DFT results

With r2SCAN meta-GGA, we obtain for Ge_Al in ScNiAl [P31m, No. 157] (1 out of 9) a density of states within about 0.4 eV of the Fermi energy of 0.625 states/eV per atom.

With r2SCAN+D3(BJ)-ATM, we obtain for V_K⁰ in K2HfTaO6 [Fm-3m, No. 225] (supercell size: 40 atoms) a density of states within about 0.4 eV of the Fermi energy of 0.567 states/eV per atom.

With optB88-vdW, we obtain for N_S (site 2 of 4) in TaNbW2S8 [P-6m2, No. 187] (1 out of 24) a density of states within about 0.4 eV of the Fermi energy of 0.400 states/eV per atom.

Calculations on Br_S (site 5 of 5) in Zr4S5SeTe2 [Pm, No. 6] (1 out of 15) with r2SCAN-L yield a density of states within about 0.4 eV of the Fermi energy of 0.310 states/eV per atom.

Calculations on Ti3NbMn4 [Pmmm, No. 47] with DFT (PBEsol) (remark: doubtful: the average over energy may be far from the value at the Fermi level itself, and can even change the other way) yield a density of states within about 0.4 eV of the Fermi energy of 1.031 states/eV per atom.

With HSE12s, we obtain for RhPt8Al2 [C2/m] a density of states within about 0.4 eV of the Fermi energy of 0.549 states/eV per atom.

With DFT (PBEsol), we obtain for Nb4VMo3Cr16 [P-43m, No. 215] a density of states within about 0.4 eV of the Fermi energy of 1.272 states/eV per atom and an energy of mixing ΔE_mix (reference states: NbVCr4 and NbMoCr4, both in space group F-43m) of 0.382 meV atom⁻¹.

With MN12-SX, we obtain for In_Si (site 2 of 2) in Pd2Si [P31m, No. 157] (1 out of 9) a density of states within about 0.4 eV of the Fermi energy of 0.185 states/eV per atom.

With optPBE-vdW, we obtain for Ru5PdGa6 [C2/m, No. 12] a density of states within about 0.4 eV of the Fermi energy of 0.614 states/eV per atom.

Calculations on K3TiNb2O9 [P-3m1] with rVV10 yield a density of states within about 0.4 eV of the Fermi energy of 0.379 states/eV per atom.

With DFT (PBEsol), we obtain for layered perovskite Sr2VO4 a density of states within about 0.4 eV of the Fermi energy of 0.295 states/eV per atom, a spin polarization ratio near the Fermi energy of 70.39 % and a largest on-site spin moment of 0.643 μ_B.

With r2SCAN meta-GGA, we obtain for V_Zr⁰ (site 2 of 2) in ZrMoN2 [R-3, No. 148] (supercell size: 48 atoms) a density of states within about 0.4 eV of the Fermi energy of 0.339 states/eV per atom.

Calculations on V_Ge⁰ (site 2 of 2) in Sc2Ge2Te5 [R3m, No. 160] (supercell size: 36 atoms) with DFT-LDA yield a density of states within about 0.4 eV of the Fermi energy of 0.267 states/eV per atom.

Calculations on Ga_Al (site 1 of 5) in InAl5P4Sb2 [P3m1, No. 156] (1 out of 15) with DFT (PBEsol) yield a density of states within about 0.4 eV of the Fermi energy of 0.129 states/eV per atom.

Calculations on V4Cr2Mn3 [P-3m1, No. 164] with r2SCAN meta-GGA yield a density of states within about 0.4 eV of the Fermi energy of 0.650 states/eV per atom.

Calculations on Zn substituting for Ga (5-fold site) in Sr3Mg3Ga8 [C2/m] (1 in 16) with HSE06 hybrid DFT yield a density of states within about 0.4 eV of the Fermi energy of 0.252 states/eV per atom.

Calculations on Ni_Mo⁰ in MoNiB2 [Pnma, No. 62] (supercell size: 32 atoms) with HSE03 yield a density of states within about 0.4 eV of the Fermi energy of 0.256 states/eV per atom.

With WC, we obtain for a neutral Ga vacancy (site 2 of 8) in Ga8N3P3Sb2 [Pm] (32-atom cell) a density of states within about 0.4 eV of the Fermi energy of 0.137 states/eV per atom.

With DFT (PBEsol), we obtain for CoFe [R-3m] a density of states within about 0.4 eV of the Fermi energy of 0.898 states/eV per atom, a spin polarization ratio near the Fermi energy of -66.86 %, a largest on-site spin moment of 2.680 μ_B, a magneto-crystalline anisotropy energy per atom (positive values indicate an easy axis) of 0.000 meV atom⁻¹, a magnetocrystalline anisotropy energy per unit volume (positive values favor an easy axis) of -0.005 MJ/m³ and an orbital magnetic moment of the most magnetic element of 0.054 μ_B. In the lab, Fe0.5Co0.5 (alloy) shows a magnetic anisotropy constant of -0.0068 MJ/m³ (293 K, K1; composition in %). In the lab, CoFe (CuZn type, Pm-3m) shows an ordered moment of 3 μB (for Fe, ordered state).

Calculations on Fe_Co in W2IrCo [P4/mmm, No. 123] (1 out of 8) with BEEF-vdW yield a density of states within about 0.4 eV of the Fermi energy of 0.644 states/eV per atom.

Calculations on Zr_Ti in TiCoAl [I4mm, No. 107] (1 out of 9) with r2SCAN meta-GGA yield a density of states within about 0.4 eV of the Fermi energy of 0.891 states/eV per atom.

Calculations on V_Sn⁰ (6-fold site) in SnSTe [Imma, No. 74] (supercell size: 36 atoms) with DFT (PBEsol) yield a density of states within about 0.4 eV of the Fermi energy of 0.333 states/eV per atom.

Calculations on Ho2Fe6BC3 [P-6m2, No. 187] with mBEEF (remark: doubtful: the cells may be in different spin or electronic states, so their differences needn't come from the stated change) yield a density of states within about 0.4 eV of the Fermi energy of 0.905 states/eV per atom.

Calculations on W_Zr in ZrNbSi2As2 [P4mm, No. 99] (1 out of 4) with HSEsol yield a density of states within about 0.4 eV of the Fermi energy of 0.213 states/eV per atom.